Simulation summary

SrGa2Si2 (P-3m1) / LDA (remark: doubtful: it includes the strain energy of another functional's geometry) / formation enthalpy -0.28 eV per atom
ScMn2Al5 (I4/mmm), neutral Al on the Sc site, relative to the pure elements, supercell of 32 atoms / r²SCAN / E_f 2.64 eV
YZn2Ge2(001) slab (Cmcm), thickness t = 7.9 Å / r²SCAN / γ_surf 1.04 J/m²
TiNb2Ge (Cmcm) / BEEF-vdW / density of electronic states g(E) within roughly 0.4 eV on either side of the Fermi level 0.842 states/eV per atom
Na2Li2RuO4 (C2/m), substitutional Pt on the Li site, 1 out of 6 / LDA (remark: not the ground state; doubtful: the moment doesn't fit the electron count, so bands are partly filled on this k-mesh) / total spin moment m_s of the cell 6.705 Bohr magnetons / largest local magnetic moment (spin contribution) 1.434 Bohr magnetons
Sr3SSe2 (Immm), (010) surface, 9.2 Å film / r²SCAN / γ_surf 0.42 J/m²
Na3Bi(10-10) slab (P-3c1), thickness t = 13.5 Å / LDA (remark: doubtful: it includes the strain energy of another functional's geometry) / γ_surf 0.43 J/m²
Y2CoZn(110) slab (P4/mmm), thickness t = 4.8 Å / HSE (remark: doubtful) / E_vac − E_F 3.28 eV
Ba5Mg4Ga, (110) slab, film thickness ~9 Å, {110}-oriented with respect to the parent cubic axes, Al in place of the outermost Ga / HSEsol / density of electronic states g(E) within roughly 0.2 eV on either side of the Fermi level 0.848 states/eV per atom
Ba5SrS5O (Cm) / GGA-PBEsol / calculated bandgap energy 2.09 eV
InYAl2N4 (P3m1), ε_biaxial = +3%, strain plane (0001) in the ordered-cell basis / GGA-PBEsol / calculated width of the largest electronic gap close to E_F 1.298 eV / calculated energy gap between occupied and unoccupied states 1.298 eV
Mg3Au2Ag2 (R-3m) / GGA-PBEsol / minimum optical phonon frequency ω_min at the Γ point (imaginary modes negative) 51.64 1/cm
MgRhZn(001) slab (I4/mmm), thickness t = 6.8 Å / r²SCAN-L / E_vac − E_F 3.86 eV
Sn3SiO8 (Immm) / TASK / m_e* 0.29 mₑ
Ca2Mg2SiGe (Imma) / SevenNet-0 (machine-learned potential) / polycrystalline shear wave velocity 2.635 km/s / θ_D from the mean sound velocity 306.9 K
In3Ga5N4As4 (P3m1) / r²SCAN+D3(BJ)-ATM+SOC / formation enthalpy -0.06 eV per atom
FePtCu (Imm2), (100) surface, 4.0 Å film / GGA-PBEsol / E_vac − E_F 4.75 eV
TaVSi(100) slab (P4/nmm), thickness t = 5.3 Å / r²SCAN / γ_surf 2.94 J/m²
RbMnP (P4/nmm), (101) surface, 14.5 Å film / HSE12s (remark: doubtful) / spin polarization near the Fermi level 8.13 %
YbIn (Pm-3m), neutral Xe interstitial, 32-atom cell, from the pure elements / GGA-PBEsol / E_f 6.31 eV
TiAuAl (F-43m) / HSE / volume 18.5 A^3/atom
CuInSiSe4 (C2) / r²SCAN / volume 25.2 A^3/atom
Cs2Rb2AsI (Cm) / GGA-PBEsol / mixing energy relative to Cs4AsI and Rb4AsI in the R-3m structure 4.545 meV/atom
Y3PtZn2 (P-3m1), neutral Y vacancy defect (8-fold site), relative to the pure elements, supercell of 36 atoms / HSE (remark: doubtful: it includes the strain energy of another functional's geometry) / E_f 2.39 eV
InTiF5(010) slab (Imm2), thickness t = 13.4 Å / GGA-PBEsol / calculated minimum direct band gap 1.781 eV
CuBC4N4 (P-43m), substitutional Mn on the Cu site, 1 out of 4 / r²SCAN+rVV10 (remark: doubtful: the run may have ended in a false, metastable or unconverged electronic or spin state) / energy of substitution 0.01 eV
In2Ga2S3Te (Pm), substitutional Pb on the In site (6-fold site), 1 out of 8 / HSE / calculated energy gap between occupied and unoccupied states 0.559 eV / total spin moment m_s of the cell 1 Bohr magnetons / largest local magnetic moment (spin contribution) 0.163 Bohr magnetons
Rb3KAg2P2 (Pm), neutral K vacancy defect, cell size N_atoms = 32 / BEEF-vdW / calculated width of the largest electronic gap close to E_F 1.324 eV / calculated energy gap between occupied and unoccupied states 0.000 eV
SrZn2Al5(010) slab (Immm), thickness t = 18.3 Å / MACE-MPA-0 (machine-learned potential) / γ_surf 0.85 J/m²
Ge4Sb4S5Te5 (P1), substitutional Se on the S site (site 4 of 5), 1 out of 10 / LDA (remark: doubtful: it includes the strain energy of another functional's geometry) / energy of substitution 0.12 eV
In2AlP3 (C2221), neutral In on the Al site, relative to the pure elements, supercell of 24 atoms / LDA (remark: doubtful: it includes the strain energy of another functional's geometry) / E_f 0.70 eV
Nb2TiC3 (C2/m), (010) surface, 4.7 Å film / GGA-PBEsol / E_vac − E_F 3.93 eV